Calculations on Y<sub>3</sub>Cu<sub>4</sub>Al<sub>2</sub> (Amm2, No. 38) with DFT (r2SCAN) yield a volume of 19 Å³ per atom.